First-principles data

formula & symmetry & system & method & remark & ΔE$_{sub}$ [eV] \\
\hline
CaAu6Ge2 & P4/mmm & Ga substituting for Au (12-fold site), 1 in 24 & DFT-HSE06 & - & -0.3 \\
orthorhombic CuRu$_{3}$Ti$_{4}$ & Pmmm, orthorhombic & titanium-site tantalum (Ta$_\text{Ti}$) (next to 4 Cu and 4 Ru), sublattice concentration 1/16 & BEEF-vdW & doubtful: it includes the strain energy of another functional's geometry & 0.5 \\
orthorhombic calcium thiosilicate & Fddd, orthorhombic & calcium-site sodium (Na$_\text{Ca}$), sublattice concentration 1/8 & MS0 & doubtful: it includes the strain energy of another functional's geometry & 3.5 \\
tetragonal Fe$_{3}$Ti$_{2}$Sc & P4/mmm, tetragonal & titanium-site vanadium, sublattice concentration 1/8 & DFT-HSE06 & - & 0.3 \\
monoclinic ZnC$_{4}$H$_{2}$O$_{4}$ & C2/c, monoclinic & carbon-site phosphorus (P$_\text{C}$) (next to 1 H), sublattice concentration 1/16 & BEEF-vdW & doubtful: it includes the strain energy of another functional's geometry & 1.3 \\
orthorhombic Al$_{2}$Mo$_{3}$W$_{3}$ & Pmm2, orthorhombic & aluminum-site silicon (Si$_\text{Al}$) (site 1 of 2), sublattice concentration 1/8 & DFT-PBEsol & - & -0.4 \\
monoclinic Sr$_{2}$H$_{3}$B$_{5}$O$_{11}$ & C2, monoclinic & oxygen-site fluorine (F$_\text{O}$) (site 6 of 6), sublattice concentration 1/22 & DFT-HSE06 & - & 3.5 \\
Nb3Co8Pt & P3m1 & Mo substituting for Nb (next to 12 Co, 1 Nb and 3 Pt), 1 in 9 & DFT-r2SCAN & not the ground state; doubtful & 0.9 \\
BaRhAl6 & P4/mmm & Tl substituting for Al (next to 5 Al), 1 in 24 & BLYP & doubtful: it includes the strain energy of another functional's geometry & 0.7 \\
orthorhombic ZnCu$_{2}$Au & Pmm2, orthorhombic & zinc-site gallium (Ga$_\text{Zn}$), sublattice concentration 1/8 & DFT-r2SCAN & - & 0.1 \\
tetragonal Ag$_{6}$SiSO$_{8}$ & I4$_{1}$/amd, tetragonal & silver-site tantalum (Ta$_\text{Ag}$) (5-fold site), sublattice concentration 1/12 & SevenNet-0+D3(BJ) (machine-learned potential) & - & -2.4 \\
Ba2Pd4AuSn3 & C222 & Ga substituting for Sn (5-fold site), 1 in 9 & PET-OMat-S (machine-learned potential) & - & 0.0 \\
monoclinic Zr$_{2}$Ni$_{2}$Ge$_{3}$ & P2$_{1}$/m, monoclinic & nickel-site gold (Au$_\text{Ni}$), sublattice concentration 1/8 & DFT (LDA) & doubtful: it includes the strain energy of another functional's geometry & 1.2 \\
monoclinic AlGa$_{2}$AsSb$_{2}$ & P2, monoclinic & antimony-site germanium (Ge$_\text{Sb}$) (site 3 of 3), sublattice concentration 1/8 & MACE-MPA-0 (machine-learned potential) & - & 0.4 \\
Cu2CdSiS4 & Pmn21 & Hf substituting for Cu, 1 in 8 & SOGGA11 & doubtful: it includes the strain energy of another functional's geometry & 1.0 \\
cubic NiRhScY & F$\bar{4}$3m, cubic & scandium-site niobium (Nb$_\text{Sc}$), sublattice concentration 1/8 & DFT-r2SCAN & - & 1.5 \\
rhombohedral CuCo$_{3}$NbTa & R3m, rhombohedral & tantalum-site hafnium (Hf$_\text{Ta}$), sublattice concentration 1/4 & PET-OMat-S (machine-learned potential) & - & -0.6 \\
trigonal Mo$_{2}$TiSi$_{2}$C$_{5}$ & P3m1, trigonal & silicon-site indium (In$_\text{Si}$) (site 1 of 2), sublattice concentration 1/8 & DFT-r2SCAN & - & 2.4 \\
orthorhombic AlInN$_{2}$ & Pmm2, orthorhombic & indium-site silicon (Si$_\text{In}$) (site 1 of 2), sublattice concentration 1/12 & PET-OMat-S (machine-learned potential) & - & -2.8 \\
rhombohedral Al$_{4}$NP$_{3}$ & R3m, rhombohedral & phosphorus-site arsenic (As$_\text{P}$) (site 3 of 3), sublattice concentration 1/12 & PET-OMat-S (machine-learned potential) & - & 0.5 \\
triclinic BSeS & P$\bar{1}$, triclinic & selenium-site arsenic (As$_\text{Se}$), sublattice concentration 1/12 & DFT (LDA) & doubtful: it includes the strain energy of another functional's geometry & 1.1 \\
triclinic Al$_{2}$In$_{2}$PSb$_{3}$ & P1, triclinic & antimony-site germanium (Ge$_\text{Sb}$) (site 2 of 3), sublattice concentration 1/12 & DFT-r2SCAN & - & 0.9 \\
tetragonal Ir$_{2}$Hf$_{2}$Ca & I4/mmm, tetragonal & hafnium-site zirconium (Zr$_\text{Hf}$), sublattice concentration 1/10 & PET-OMat-S (machine-learned potential) & - & 0.2 \\
orthorhombic MgSiPAs & I2$_{1}$2$_{1}$2$_{1}$, orthorhombic & arsenic-site selenium (Se$_\text{As}$), sublattice concentration 1/10 & DFT-PBEsol & - & 0.2 \\
cadmium silicon phosphide chalcopyrite & - & cadmium-site gadolinium (Gd$_\text{Cd}$), sublattice concentration 1/8 & DFT-r2SCAN & - & -0.4 \\
monoclinic Al$_{3}$InMg$_{2}$O$_{8}$ & C2/m, monoclinic & aluminum-site silicon (Si$_\text{Al}$) (4-fold site), sublattice concentration 1/6 & DFT-r2SCAN & - & 3.7 \\
tetragonal GaIr$_{2}$Ca$_{2}$Si & P4mm, tetragonal & calcium-site magnesium (Mg$_\text{Ca}$) (8-fold site), sublattice concentration 1/8 & DFT-HSE06 & - & 0.5 \\
trigonal MoCs$_{2}$F$_{6}$ & P$\bar{3}$m1, trigonal & cesium-site potassium (K$_\text{Cs}$), sublattice concentration 1/6 & DFT-PBEsol & - & 0.3 \\
Ti3Ge & I4/mmm & Si substituting for Ge, 1 in 9 & DFT-HSE06 & - & -0.1 \\
monoclinic GaZn$_{3}$Pt$_{4}$ & C2/m, monoclinic & gallium-site thallium (Tl$_\text{Ga}$), sublattice concentration 1/4 & MACE-MPA-0 (machine-learned potential) & - & 2.0 \\
orthorhombic CuMgCa & Pbcm, orthorhombic & magnesium-site indium (In$_\text{Mg}$), sublattice concentration 1/8 & SCAN+rVV10 & doubtful: it includes the strain energy of another functional's geometry & -0.8 \\
monoclinic CuY$_{4}$SeS$_{2}$ & P2/m, monoclinic & selenium-site tellurium (Te$_\text{Se}$), sublattice concentration 1/4 & DFT-HSE06 & - & 1.2 \\